Crystal & Space group & Case & Functional & Remark & Result \\
\hline
rhombohedral MnCo$_{4}$Te$_{6}$ & #148 & biaxially strained by -2% in the (0001) plane & DFT (PBEsol) & not the ground state & total magnetic moment per atom 0.29 μB/atom \\
orthorhombic NiFeSb$_{2}$O$_{8}$ & #65 & - & DFT (r2SCAN) & - & volume per atom 10.6 Å^3/atom \\
triclinic C$_{14}$N$_{2}$H$_{6}$SeS & #1 & under 6 GPa & ωB97X & - & theoretical band gap 6.34 eV \\
rhombohedral B$_{3}$Al$_{5}$As$_{3}$Bi$_{5}$ & #160 & - & DFT (r2SCAN) & - & enthalpy of formation 0.24 eV/atom \\
tetragonal Pt$_{5}$InGe & #123 & biaxially strained by -1.5% in the (001) plane & DFT (r2SCAN) & - & volume per atom 16.1 Å^3/atom \\
NaGdRuH6 & F-43m & - & SCAN+rVV10 & doubtful & direction-averaged hole mass m$_{h}$ (harmonic mean) 3.809 m₀ \\
cubic Li$_{2}$ZnSi & #216 & - & DFT (r2SCAN) & - & direction-averaged hole mass m$_{h}$ (harmonic mean) 0.124 m₀ \\
SrCdGeSe4 & Ama2 & - & DFT (PBEsol) & - & direction-averaged hole mass m$_{h}$ (harmonic mean) 0.634 m₀ \\
Ru8Si & I4/mmm & - & MACE-MPA-0 (machine-learned potential) & - & stiffness matrix element C44 168.9 GPa; Poisson's ratio from the Hill-averaged bulk and shear moduli 0.291; speed of sound (longitudinal, polycrystalline) 6.306 km/s; polycrystalline transverse sound velocity 3.423 km/s; Debye characteristic temperature from elastic data 473.7 K \\
orthorhombic Rh$_{5}$Co & #65 & - & DFT (PBEsol) & - & electronic density of states near the Fermi level (within about 0.2 eV) 1.521 states/eV per atom; spin polarization near the Fermi level 12.67 %; largest atomic spin magnetic moment 1.390 μB \\
trigonal Ti$_{2}$VSnSe$_{8}$ & #156 & - & r2SCAN+rVV10 & - & electronic density of states near the Fermi level (within about 0.4 eV) 0.375 states/eV per atom; spin polarization near the Fermi level 39.75 %; largest atomic spin magnetic moment 1.460 μB \\
orthorhombic MnSnSb$_{2}$O$_{8}$ & #65 & - & PBEsol+U & not the ground state & electronic density of states near the Fermi level (within about 0.4 eV) 0.134 states/eV per atom; spin polarization near the Fermi level 92.09 %; largest atomic spin magnetic moment 4.552 μB \\